Compound & Symmetry & System & Method & Result \\
\hline
C$_{6}$CrTa$_{3}$Ti$_{2}$ & P$\bar{1}$ & N replacing C (next to 2 Cr, 3 Ta and 1 Ti), substituted fraction x = 1/12 & r²SCAN & electronic density of states near the Fermi level (within about 0.4 eV) 0.276 states/eV per atom; DOS spin polarization near E$_{F}$ -0.30 %; net spin magnetisation per cell 4.409 μB; maximum local spin moment 2.367 μB \\
Cu$_{3}$LaO$_{4}$ & Pm$\bar{3}$n & Fe replacing Cu, substituted fraction x = 1/12 & r²SCAN+rVV10 & electronic density of states near the Fermi level (within about 0.4 eV) 0.290 states/eV per atom; DOS spin polarization near E$_{F}$ 42.25 %; net spin magnetisation per cell 0.260 μB; maximum local spin moment 2.841 μB \\
PdPt$_{6}$Ru & P4/mmm & neutral vacancy on the Pt sublattice (next to 2 Pd, 8 Pt and 2 Ru), simulation box of 32 atoms & r²SCAN+SOC & electronic density of states near the Fermi level (within about 0.4 eV) 1.249 states/eV per atom \\
PtTa$_{8}$ & I4/mmm & neutral H at an interstitial site, simulation box of 27 atoms & r²SCAN & electronic density of states near the Fermi level (within about 0.4 eV) 0.717 states/eV per atom \\
Al$_{2}$Pt$_{3}$Sc & P6$_{3}$/mmc & - & r²SCAN & electronic density of states near the Fermi level (within about 0.4 eV) 0.266 states/eV per atom \\
IrSiTa & Pnma & Mo replacing Ta, substituted fraction x = 1/8 & HSE06 & electronic density of states near the Fermi level (within about 0.4 eV) 0.227 states/eV per atom \\
AgCaLaMg & P4mm & - & WC & electronic density of states near the Fermi level (within about 0.4 eV) 0.874 states/eV per atom \\
CsNa3La2Ru2O12 & P-4m2 & - & N12 & electronic density of states near the Fermi level (within about 0.4 eV) 0.495 states/eV per atom \\
CrPt$_{3}$Ru$_{2}$ & Amm2 & - & BLYP & electronic density of states near the Fermi level (within about 0.4 eV) 1.108 states/eV per atom \\
RhV$_{15}$ & Pm$\bar{3}$m & - & HISS & electronic density of states near the Fermi level (within about 0.4 eV) 1.093 states/eV per atom \\
AlFe$_{2}$Mn & F$\bar{4}$3m & neutral vacancy on the Fe sublattice (next to 4 Al and 4 Fe), simulation box of 32 atoms & r²SCAN & electronic density of states near the Fermi level (within about 0.4 eV) 0.815 states/eV per atom; DOS spin polarization near E$_{F}$ 1.76 % \\
Pd$_{3}$Se$_{4}$ & P$\bar{1}$ & I replacing Se (5-fold site), substituted fraction x = 1/20 & PBEsol & electronic density of states near the Fermi level (within about 0.4 eV) 0.498 states/eV per atom \\
In$_{3}$MgPd$_{3}$ & R$\bar{3}$m & Ga replacing In, substituted fraction x = 1/12 & TM & electronic density of states near the Fermi level (within about 0.4 eV) 0.405 states/eV per atom \\
Au$_{6}$Mg & P4/mmm & In replacing Au (8-fold site), substituted fraction x = 1/24 & HSE06 & electronic density of states near the Fermi level (within about 0.4 eV) 0.255 states/eV per atom \\
Cu$_{2}$Pt$_{3}$ & P4/m & - & TM & electronic density of states near the Fermi level (within about 0.4 eV) 0.917 states/eV per atom \\
Au$_{3}$Ga$_{4}$SbSr$_{2}$ & C222 & Al replacing Ga (site 2 of 3), substituted fraction x = 1/12 & LDA & electronic density of states near the Fermi level (within about 0.4 eV) 0.369 states/eV per atom \\
Co$_{6}$Fe$_{4}$NiPd$_{5}$ & P$\bar{1}$ & - & HSE06 & electronic density of states near the Fermi level (within about 0.4 eV) 0.316 states/eV per atom; DOS spin polarization near E$_{F}$ -27.99 %; maximum local spin moment 3.256 μB \\
AlAu$_{4}$ & I4/m & - & rMGGAC & electronic density of states near the Fermi level (within about 0.4 eV) 0.259 states/eV per atom \\
CaGeIn & P6$_{3}$/mmc & - & HSE06 & electronic density of states near the Fermi level (within about 0.4 eV) 0.151 states/eV per atom; shear modulus (VRH average) 26.99 GPa; Young's modulus (Voigt–Reuss–Hill average) 67.59 GPa; single-crystal elastic constant C11 93.82 GPa; single-crystal elastic constant C12 45.07 GPa; single-crystal elastic constant C13 27.59 GPa \\
S$_{2}$Se$_{2}$SnZr & C2/m & In replacing Sn, substituted fraction x = 1/6 & rVV10 & electronic density of states near the Fermi level (within about 0.4 eV) 0.365 states/eV per atom \\
Nb$_{3}$O$_{10}$Sr$_{4}$ & I4/mmm & Y replacing Sr (9-fold site), substituted fraction x = 1/8 & rev-vdW-DF2 & electronic density of states near the Fermi level (within about 0.4 eV) 0.279 states/eV per atom \\
Al$_{4}$CoRh$_{3}$ & P4/mmm & - & PBEsol & electronic density of states near the Fermi level (within about 0.4 eV) 0.316 states/eV per atom; DOS spin polarization near E$_{F}$ 7.34 %; maximum local spin moment 0.329 μB \\
marcasite-type ruthenium dinitride & - & - & LDA & electronic density of states near the Fermi level (within about 0.4 eV) 0.550 states/eV per atom \\
NiAs-type CuSn & P6$_{3}$/mmc & Mg replacing Sn, substituted fraction x = 1/16 & AM05 & electronic density of states near the Fermi level (within about 0.4 eV) 0.326 states/eV per atom \\
rock-salt scandium monosulphide & - & Mg replacing Sc, substituted fraction x = 1/16 & HSE06 & electronic density of states near the Fermi level (within about 0.4 eV) 0.374 states/eV per atom \\
Co$_{3}$RuSi$_{4}$Zr$_{4}$ & P$\bar{1}$ & - & r²SCAN & electronic density of states near the Fermi level (within about 0.4 eV) 0.525 states/eV per atom; alloy formation enthalpy from the Cmcm parent compounds ZrCoSi and ZrRuSi 0.626 meV/atom \\
Au$_{6}$BaSi$_{8}$ & R$\bar{3}$ & Ge replacing Si (6-fold site), substituted fraction x = 1/16 & HSE06 & electronic density of states near the Fermi level (within about 0.4 eV) 0.292 states/eV per atom \\
AsGaIn$_{2}$P$_{2}$ & P$\bar{3}$m1 & neutral vacancy on the P sublattice, simulation box of 24 atoms & HISS & electronic density of states near the Fermi level (within about 0.4 eV) 0.264 states/eV per atom \\
Ca$_{2}$Cu$_{4}$MgSi$_{3}$ & P$\bar{4}$m2 & Bi replacing Si (4-fold site), substituted fraction x = 1/12 & LDA & electronic density of states near the Fermi level (within about 0.4 eV) 0.399 states/eV per atom \\
Co$_{12}$NbTaTi$_{2}$ & P4/mmm & Ag replacing Ti, substituted fraction x = 1/4 & r²SCAN & electronic density of states near the Fermi level (within about 0.4 eV) 0.786 states/eV per atom; DOS spin polarization near E$_{F}$ -86.05 %; net spin magnetisation per cell 21.17 μB; maximum local spin moment 1.381 μB \\
BaP$_{2}$Pt & P2/m & neutral vacancy on the P sublattice, simulation box of 32 atoms & HSE06 & electronic density of states near the Fermi level (within about 0.4 eV) 0.110 states/eV per atom \\
SrPdZn & Pnma & - & r²SCAN+D3(BJ) & electronic density of states near the Fermi level (within about 0.4 eV) 0.388 states/eV per atom \\